DFT results

r2SCAN+rVV10 gives Ti-doped polar orthorhombic Hf₀.₅Zr₀.₅O₂ (Pca2₁) with Ti on 6.25% of cation sites (ε = 0% (biaxial), (111) film, Hf₁₅Zr₁₅Ti₂O₆₄ SQS supercell, uniform P reversal, oxygen moving across the cation planes via a Pbcm structure) an anion switching displacement relative to the cations (mean) of 0.698 Å and an effective charge of an anion over its travel of -2.03 e.

DFT-r2SCAN gives an O atom (bonded to 1 In, 1 Ga and 1 Zn; 2.03 Å from the defect) at interstitial H (charge -1; as a hydroxyl; nearest metals Zn at 2.5 Å, In at 2.7 Å, Zn at 2.7 Å, In at 3.0 Å and Ga at 3.1 Å) in amorphous In-Ga-Zn oxide (In:Ga:Zn = 2:2:1) (remark: such values missed their lab check; a learned potential made the glass; metals trap two of the electrons, and in HSE06 such forms are almost never as stable as charge +1) a C_Q (e²qQ/h) of ¹⁷O of 4.34 MHz and an EFG asymmetry parameter η of 0.36.

DFT-r2SCAN gives an O atom (bonded to 2 In and 1 Ga; 2.49 Å from the defect) at interstitial H (charge -1; as a hydroxyl; nearest metals Zn at 2.1 Å, Ga at 2.3 Å, Ga at 2.5 Å, In at 2.9 Å and In at 3.2 Å) in a-InGaZnO₄ (cooling rate 270 K/ps) (remark: such values missed their lab check; a learned potential made the glass; metals trap two of the electrons, and in HSE06 such forms are almost never as stable as charge +1; includes a lasting rearrangement of the glass) a C_Q (e²qQ/h) of ¹⁷O of 5.10 MHz and an EFG asymmetry parameter η of 0.56.

r2SCAN+rVV10 + spin-orbit coupling predicts that a vacancy of B beside an adatom of H in free-standing monolayer h-BN (remark: an unsure charge correction; such values missed their lab check) has a transition level ε(-1/-2) measured from the VBM of 5.24 eV and a CTL (-1/-2) w.r.t. vacuum of -0.80 eV.

optB88-vdW//r2SCAN+rVV10 gives the reaction O-[C2H6ClSi]* + Ru(EtCp)2 → O-Ru(EtCp)* + [C2H6ClSi]EtCp (Ru(EtCp)2 = bis(ethylcyclopentadienyl)ruthenium) at a full inhibitor layer of dichlorodimethylsilane (bound by SiMe2Cl2 + H* → SiC2H6Cl* + HCl; 2.8 per nm²), less one molecule per cell, on amorphous SiO2 with 4.1 OH per nm² (1.45 nm² cell) (remark: not checked against measurements; from a constrained structure, not a true saddle; one patch of a glass that a learned potential made; the slab has a lower form) an energy of the transition state with respect to the separated reactants of 1.79 eV and a barrier height measured from the adsorbed state of 2.94 eV.

CCSD(T)//ωB97X-D3(BJ) predicts that the reaction BS(g) → B(g) + S(g) (remark: not checked against measurements) has an energy required to break the bond at T = 0 K of 5.64 eV.

rev-vdW-DF2 predicts that RuCl₃ adsorbed on the (100) facet of RuAl with Al as the terminating layer (remark: a bond is so stretched that an adsorbate may be little more than its pieces; some starts fell apart, so it may be short-lived) has a shortest interfacial Ru–Al bond, adsorbate Ru to surface Al of 2.46 Å, a shortest adsorbate-surface Ru-Ru bond length of 3.04 Å, a shortest interfacial Cl–Al bond, adsorbate Cl to surface Al of 2.27 Å and a r(Ru–Cl) within the adsorbate of 2.39 Å.

HSE06-D3//r2SCAN+rVV10 gives Ti(OMe)4 adsorbed on bare Ge(100), with buckled dimers (p(2×2)) (undissociated, 0.78 molecules/nm²) (remark: the same calculation in r2SCAN+rVV10 missed its lab check; counts from the monomer, though the vapour can be largely dimers) an adsorption energy (negative if bound) of -1.45 eV.

PBE0-D3(BJ) gives gaseous MoCl(OiPr)4 a dipole moment of 3.02 D, an ε_HOMO of -5.83 eV, a calculated HOMO/LUMO gap, ΔEH-L of 3.19 eV, a zero-point vibrational energy of 1035.8 kJ/mol, a standard molar entropy at 298 K of 718 J/(mol K) and a strongest IR band position (harmonic) of 1006 cm-1.

RPBE gives fcc Ir Σ5 (001) twist grain boundary containing O (A = 0.74 nm² per solute) (remark: only its sign in r2SCAN was checked against measurements) a change in ideal work of separation per segregant atom, Rice-Wang thermodynamic model, segregant at its most favourable site on either fracture surface (negative if embrittling) of -2.57 eV.

harmonic transition-state theory on optB88-vdW//rev-vdW-DF2 predicts that the dissociation of adsorbed CHCHC into adsorbed CHC and CH on the Si-terminated Mo₃Si(110) surface (remark: the same calculation in rev-vdW-DF2 missed its lab check on barriers) has a log10 of the rate constant of the forward reaction in s⁻¹ at 200 °C of -3.8, a log10 of the rate constant of the forward reaction in s⁻¹ at 300 °C of -0.7, a log10 of the rate constant of the forward reaction in s⁻¹ at 400 °C of 1.4 and a log10 of the reverse reaction rate per site in s⁻¹ at unit coverages and 300 °C of 6.6.

optB88-vdW//rev-vdW-DF2 predicts that CH₃CH₂I adsorbed on the Cu(111) surface (remark: the same calculation in rev-vdW-DF2 missed its lab check on binding energies) has a Gibbs adsorption energy within the harmonic approximation at 200 °C and 10 Pa of 0.48 eV, a Gibbs adsorption energy within the harmonic approximation at 300 °C and 10 Pa of 0.72 eV and a Gibbs adsorption energy within the harmonic approximation at 400 °C and 10 Pa of 0.95 eV.

LAK on r2SCAN geometries predicts that a Zn atom (bonded to 4 O; 3.77 Å from the defect) at an O vacancy holding two H (charge 0; as two H on metals; the missing O was bonded to 4 In; nearest metals In at 2.3 Å, In at 2.6 Å, In at 2.6 Å, In at 2.8 Å and Zn at 3.0 Å) in amorphous In-Zn oxide (In:Zn = 1:2) (remark: such values missed their lab check; a learned potential made the glass) has a ⁶⁷Zn quadrupolar coupling constant C_Q of -12.6 MHz.

BEEF-vdW on rescaled rev-vdW-DF2 geometries predicts that a layer of atomic F on the Si-terminated IrSi(011) surface (axes b < a < c, 10.2 F atoms/nm²) (remark: the same calculation in rev-vdW-DF2 missed its lab check on pure metals; metastable, as a structure with another adatom moved lies lower) has a mean adsorption energy per F atom (F taken from gaseous HF minus ½ H2, negative if exothermic) of -0.91 eV.

CCSD(T)//ωB97X-D3(BJ) gives the gas-phase DEA reaction MoBr₂ + e⁻ → MoBr⁻ + Br (remark: not checked against measurements) a reaction threshold energy from thermochemistry at 0 K of 1.92 eV.

DFT-PBEsol gives ZrO₂ in the tetragonal P42/nmc structure with Sc replacing 6.25% of the cations, charge-balanced by vacancies on 1.56% of the O sites (in-plane cell vectors of the polar phase's (111) plane scaled by +1% biaxial strain, own orientation of lowest energy, one special quasi-random Zr₃₀Sc₂O₆₃ cell) (remark: not checked against measurements) a shortest cell edge in the pseudocubic setting of 5.086 Å, an intermediate pseudocubic lattice parameter of 5.090 Å and a longest pseudocubic lattice parameter of 5.186 Å.

transition-state theory on rev-vdW-DF2//r2SCAN+rVV10 gives Hf(NO3)4 adsorbed on a full inhibitor layer of butanethiol (bound by BuSH → C4H9* + S* + ½ H2; 2.7 per nm²) on bare W(110) (1.48 nm² cell, gas at 10 Pa) (remark: not checked against measurements; its electronic state is in doubt; the adsorbed precursor is ionized, so this holds only at about one per cell; with estimated vibrations) a log10 of the equilibrium fractional coverage by the intact molecule at 250 °C, ignoring reactions of -6.1.

r2SCAN on r2SCAN+rVV10 geometries gives the adsorbed product of the step O-H* + HfCl4 → O-HfCl3* + HCl on hydroxyl-covered wurtzite-type ZnO(0001) bearing 5.6 bridge-bonded OH groups per square nanometer (areal coverage of 0.92 per square nanometer) (remark: the slab has an unscreened polarization field; the product may have lower forms) a ΔE_vac relative to the adsorbate-free surface of 2.44 eV.

scalar-relativistic MP2 gives an isolated pair of neutral Ne and Au atoms (lowest electronic state found, relative to the separate atoms) (remark: not checked against measurements) an interaction potential at an internuclear distance of 1.3 Å of 23.70 eV, an interaction potential at an internuclear distance of 1.4 Å of 15.03 eV, an interaction potential at an internuclear distance of 1.5 Å of 9.622 eV, an interaction potential at an internuclear distance of 1.6 Å of 6.250 eV, an interaction potential at an internuclear distance of 1.8 Å of 2.817 eV and an interaction potential at an internuclear distance of 2 Å of 1.378 eV.

scalar-relativistic CCSD(T) gives an isolated pair of neutral Se and Lu atoms (lowest electronic state found, head-on collision, by centre-of-mass energy) (remark: not checked against measurements) a minimum interatomic separation R_min in a collision at 1000 eV of 0.669 Å.

ωB97M-V/SMD//B3LYP-D4 with 12 explicit outer waters and a learned potential's vibrations predicts that the aqueous conversion of [Y(C2H3O2)(H2O)6]²⁺ (dodecahedral, singlet, ligand bound by 2 carboxyl O) to [Y(C2H3O2)(H2O)8]²⁺ (tricapped trigonal prismatic, singlet, ligand bound by 1 carboxyl O) (balanced by liquid water; ligand, in any protonation state: acetate) (remark: not checked against measurements; unsure by about 10 kJ/mol) has a standard ΔG at 25 °C of 36.0 kJ/mol.

rev-vdW-DF2//r2SCAN+rVV10 gives the reaction O-H* + MoOCl4 → O-MoOCl3* + HCl at a full inhibitor layer of (dimethylamino)trimethylsilane (bound by SiMe3(NMe2) + H* → SiC3H9* + C2H7N; 2.7 per nm²), less one molecule per cell, on non-crystalline Al₂O₃ with 7.2 surface OH groups per square nanometer (surface cell area 1.11 nm²) (remark: not checked against measurements; one patch of a glass that a learned potential made; the slab has a lower form) an energy of the transition state with respect to the separated reactants of -0.53 eV, a barrier height measured from the adsorbed state of 0.21 eV, a ΔE‡ shift of the TS level by the inhibitor (inhibited − uninhibited, best site on each) of 0.46 eV, an E(adsorbed products) − E(separated reactants) of -1.29 eV and an overall reaction energy, separated reactants to separated products of -1.08 eV.

CCSD(T)//PBE0-D3(BJ) gives the gas-phase reaction BF3 + H2O → BF2(OH) + HF a reaction enthalpy ΔHr at T = 298 K of 10.0 kJ/mol.

detailed balance with unit sticking on r2SCAN+rVV10//rev-vdW-DF2 predicts that Al(CH₃)BrCl adsorbate on Al-terminated γ-TiAl (110) (remark: the same calculation in rev-vdW-DF2 missed its lab check on binding energies; the slab's lower magnetic state isn't used) has a log10 of the desorption rate constant in s⁻¹ at 200 °C of -2.1, a log10 of the desorption rate constant in s⁻¹ at 300 °C of 1.3 and a log10 of the desorption rate constant in s⁻¹ at 400 °C of 3.6.